Calculated properties

Q: What does DFT-r2SCAN give for Ce6YTh (space group I4mm) (no spin)?
A: The shear modulus is 28.5 GPa and the Young's modulus is 67.9 GPa.

Task: estimate the DFT-r2SCAN result for o-MoPRu.
Answer: shear modulus 124 GPa and Young's modulus 324 GPa

Task: estimate the DFT-PBE result for Ga2Pd3Pt3Si (space group P-62m).
Answer: shear modulus 41.3 GPa and Young's modulus 115 GPa

Task: estimate the DFT-r2SCAN result for Cu5AuSi (space group R-3m).
Answer: shear modulus 35 GPa and Young's modulus 97 GPa

Task: estimate the r²SCAN+rVV10 result for O6ReTa (space group C2/m).
Answer: shear modulus 36 GPa and Young's modulus 84 GPa

Task: estimate the DFT-PBE result for Ga4Ir4Sm3 (space group Immm).
Answer: shear modulus 27 GPa and Young's modulus 75 GPa

Task: estimate the DFT-r2SCAN result for NiSi2Y (space group Cmcm).
Answer: shear modulus 72.7 GPa and Young's modulus 184 GPa

Task: estimate the DFT-r2SCAN result for antiperovskite Ca3OPb (space group Pm-3m).
Answer: shear modulus 50 GPa and Young's modulus 117 GPa

Q: What does r²SCAN+U give for double perovskite MnNiO6Tl2?
A: The shear modulus is 77 GPa and the Young's modulus is 203 GPa.

Q: What does DFT-r2SCAN give for CGaLu3 (space group Pm-3m)?
A: The shear modulus is 83.6 GPa and the Young's modulus is 194 GPa.

Task: estimate the r²SCAN+rVV10 result for barium hexafluorotitanate (space group R-3m).
Answer: shear modulus 30 GPa and Young's modulus 77 GPa

Task: estimate the DFT-r2SCAN result for PtSrZn2 (space group Cmcm).
Answer: shear modulus 21 GPa and Young's modulus 55 GPa

Q: What does r²SCAN+rVV10 give for HgLu2Se4 (space group Fd-3m)?
A: The shear modulus is 18.8 GPa and the Young's modulus is 51.3 GPa.

Task: estimate the DFT-PBE result for ScRe2 (space group P63/mmc).
Answer: shear modulus 74.1 GPa and Young's modulus 200 GPa

Task: estimate the r²SCAN+U result for Al3CrO6 (space group R32).
Answer: shear modulus 151.3 GPa and Young's modulus 378 GPa

Q: What does DFT-r2SCAN give for GdNi5H3 (space group P31m)?
A: The shear modulus is 34 GPa and the Young's modulus is 95 GPa.

Task: estimate the DFT-r2SCAN result for GdAg2 (space group I4/mmm).
Answer: shear modulus 29 GPa and Young's modulus 76 GPa

Task: estimate the DFT-r2SCAN result for B4MnW3 (space group Pmm2).
Answer: shear modulus 207.3 GPa and Young's modulus 511 GPa

Task: estimate the r²SCAN+rVV10 result for Cl5Tl3Zn (space group Fm-3m).
Answer: shear modulus 5 GPa and Young's modulus 15 GPa

Task: estimate the DFT-r2SCAN result for Ag7As4ClCuO14 (space group Cc).
Answer: shear modulus 15 GPa and Young's modulus 42 GPa

Task: estimate the DFT-PBE result for LaNi2 (space group P6/mmm).
Answer: shear modulus 23.9 GPa and Young's modulus 66 GPa

Task: estimate the DFT-r2SCAN result for Te2TlY (space group R-3m).
Answer: shear modulus 21 GPa and Young's modulus 51 GPa

Q: What does DFT-r2SCAN give for MoRe2V (space group Fm-3m)?
A: The shear modulus is 149.4 GPa and the Young's modulus is 386 GPa.

Task: estimate the r²SCAN+rVV10 result for As2K2Si (space group Ibam).
Answer: shear modulus 12 GPa and Young's modulus 31 GPa